DFT results

VMoZn$_6$ (P4/mmm), (100) plane strained biaxially by +2.4%, remaining dimensions unchanged; PET-MAD-S 1.6 (machine-learned potential); ΔE vs. the undeformed cell 14.08 meV/atom; average of the two in-plane principal stresses (tension taken as positive) 6.551 GPa
CuPt-ordered In$_{0.5}$Al$_{0.5}$P, -3.6% biaxial strain parallel to (0001); GFN1-xTB (tight binding); ΔE vs. the undeformed cell 27.46 meV/atom; average of the two in-plane principal stresses (tension taken as positive) -5.358 GPa
WCrGe$_2$Si$_2$ (Amm2), +1% biaxial strain parallel to (001); SevenNet-0 (machine-learned potential); ΔE vs. the undeformed cell 2.151 meV/atom; average of the two in-plane principal stresses (tension taken as positive) 2.486 GPa
ordered Sc$_{0.6}$Ga$_{0.4}$N (C2/m), (100) plane strained biaxially by -2.25%, remaining dimensions unchanged; PET-OMAD-S+D3(BJ) (machine-learned potential); ΔE vs. the undeformed cell 17.76 meV/atom; average of the two in-plane principal stresses (tension taken as positive) -12.86 GPa
Fe$_2$CoPd (P4/mmm), -2.4% biaxial strain parallel to (001); PET-OMat-S (machine-learned potential); ΔE vs. the undeformed cell 4.851 meV/atom; average of the two in-plane principal stresses (tension taken as positive) -2.314 GPa
Cd$_2$Zn$_2$S$_3$Se (P3m1), (0001) plane strained biaxially by +1.5%, remaining dimensions unchanged; Stillinger-Weber (force field); ΔE vs. the undeformed cell 5.585 meV/atom; average of the two in-plane principal stresses (tension taken as positive) 2.558 GPa
ordered Ge$_{0.8}$Si$_{0.2}$ (Imma), +1.5% biaxial strain parallel to (001); PET-OMat-S (machine-learned potential); ΔE vs. the undeformed cell 3.617 meV/atom; average of the two in-plane principal stresses (tension taken as positive) 1.636 GPa
Ga$_2$AlN$_3$ (P3m1), +1% biaxial strain parallel to (0001); PET-OMat-S+D3(BJ) (machine-learned potential); ΔE vs. the undeformed cell 2.993 meV/atom; average of the two in-plane principal stresses (tension taken as positive) 4.161 GPa
Tl$_6$SiGeF$_{14}$ (Cmmm), +1.2% biaxial strain parallel to (100); r²SCAN; ΔE vs. the undeformed cell 0.514 meV/atom; average of the two in-plane principal stresses (tension taken as positive) 0.783 GPa
ordered GeS$_{0.5}$Te$_{0.5}$ (R3m), +1.5% biaxial strain parallel to (10$\bar{1}$0); GGA-PBEsol; ΔE vs. the undeformed cell 2.303 meV/atom; average of the two in-plane principal stresses (tension taken as positive) 1.199 GPa
Cs$_3$RbClI$_3$ (R$\bar{3}$m), +1% biaxial strain parallel to (10$\bar{1}$0); GGA-PBEsol; ΔE vs. the undeformed cell 0.639 meV/atom; average of the two in-plane principal stresses (tension taken as positive) 0.245 GPa
ordered Si$_{0.5}$Ge$_{2.5}$N$_4$ (Pm), -3% biaxial strain parallel to (001); r²SCAN; ΔE vs. the undeformed cell 27.93 meV/atom; average of the two in-plane principal stresses (tension taken as positive) -12.50 GPa
YZnPO (R$\bar{3}$m), -0.8% biaxial strain parallel to (10$\bar{1}$0); PET-OMAD-S (machine-learned potential); ΔE vs. the undeformed cell 1.252 meV/atom; average of the two in-plane principal stresses (tension taken as positive) -1.599 GPa
MgZn$_2$O$_3$ (P3m1), -1.5% biaxial strain parallel to (10$\bar{1}$0); rigid-ion Morse (force field); ΔE vs. the undeformed cell 2.271 meV/atom; average of the two in-plane principal stresses (tension taken as positive) -2.029 GPa
Ba$_2$SrTi$_3$O$_9$ (Cmmm), -2% biaxial strain parallel to (001); GGA-PBEsol; ΔE vs. the undeformed cell 12.36 meV/atom; average of the two in-plane principal stresses (tension taken as positive) -8.119 GPa
magnesium germanium nitride (R3m), +1.5% biaxial strain parallel to (0001); PET-OMat-S (machine-learned potential); ΔE vs. the undeformed cell 4.999 meV/atom; average of the two in-plane principal stresses (tension taken as positive) 4.272 GPa
TiCoCu2 (P4mm), +1% biaxial strain in the (001) plane; EAM (force field) (remark: doubtful: it relaxed to a cell whose proportions differ from the given one's by over 8%); ΔE vs. the undeformed cell 0.544 meV/atom; average of the two in-plane principal stresses (tension taken as positive) 0.685 GPa
In$_4$GaAlP$_6$ (Cm), +3.38% shear deformation between [001] and [010]; PET-OMAD-S (machine-learned potential); ΔE vs. the undeformed cell 1.833 meV/atom; stress in shear 0.726 GPa
HfWO$_5$ (Pmn2$_1$), (010) plane strained biaxially by +1%, remaining dimensions unchanged; GGA-PBEsol; ΔE vs. the undeformed cell 3.469 meV/atom; average of the two in-plane principal stresses (tension taken as positive) 4.229 GPa
Li$_4$CaN$_2$ (I4$_1$/amd), (001) plane strained biaxially by +2.4%, remaining dimensions unchanged; SevenNet-l3i5 (machine-learned potential); ΔE vs. the undeformed cell 6.353 meV/atom; average of the two in-plane principal stresses (tension taken as positive) 3.069 GPa
SnGeTe2 (Cm), +1.2% shear strain between [001] and [010]; MACE-MPA-0 (machine-learned potential); ΔE vs. the undeformed cell 0.289 meV/atom; stress in shear 0.248 GPa
SnTe2 (Fd-3m), +1.5% biaxial strain in the (001) plane; PET-MAD-S 1.6 (machine-learned potential); ΔE vs. the undeformed cell 1.502 meV/atom; average of the two in-plane principal stresses (tension taken as positive) 0.494 GPa
marcasite-type ruthenium diantimonide, +1.5% biaxial strain parallel to (100); GGA-PBE; ΔE vs. the undeformed cell 6.089 meV/atom; average of the two in-plane principal stresses (tension taken as positive) 2.853 GPa
In$_5$Ga$_2$PAs$_6$ (R3m), +1.5% biaxial strain parallel to (0001); SevenNet-0 (machine-learned potential); ΔE vs. the undeformed cell 3.354 meV/atom; average of the two in-plane principal stresses (tension taken as positive) 1.251 GPa
KPd$_2$O$_3$ (R$\bar{3}$m), -0.5% biaxial strain parallel to (0001); PET-OMat-S (machine-learned potential); ΔE vs. the undeformed cell 0.416 meV/atom; average of the two in-plane principal stresses (tension taken as positive) -0.772 GPa
sodium lanthanum titanate (Amm2), +3.6% shear deformation between [010] and [001]; GGA-PBE; ΔE vs. the undeformed cell 2.157 meV/atom
ordered Sc$_{0.875}$Al$_{0.125}$N (C2/m), uniaxial [100] strain of +2.4%; GGA-PBEsol; ΔE vs. the undeformed cell 6.163 meV/atom; tension-positive uniaxial stress 7.476 GPa
LiInO2 (I41/amd), +2% uniaxial strain along [001]; GGA-PBEsol; ΔE vs. the undeformed cell 0.724 meV/atom; tension-positive uniaxial stress 1.010 GPa
HfZr4C2N3 (Cm), -2.4% biaxial strain in the (001) plane, other dimensions held; PET-MAD-S 1.6 (machine-learned potential); ΔE vs. the undeformed cell 25.02 meV/atom; average of the two in-plane principal stresses (tension taken as positive) -14.27 GPa
rhombohedral elemental antimony (R$\bar{3}$m), uniaxial [11$\bar{2}$0] strain of +1%; GGA-PBE; ΔE vs. the undeformed cell 0.627 meV/atom; tension-positive uniaxial stress 0.612 GPa
ZrNbCN (R3m), (0001) plane strained biaxially by +2%, remaining dimensions unchanged; GGA-PBEsol (remark: doubtful); ΔE vs. the undeformed cell 18.14 meV/atom
beta-trisilicon tetranitride (P6$_3$/m), +1.2% biaxial strain parallel to (0001); SevenNet-l3i5 (machine-learned potential); ΔE vs. the undeformed cell 4.902 meV/atom; average of the two in-plane principal stresses (tension taken as positive) 6.086 GPa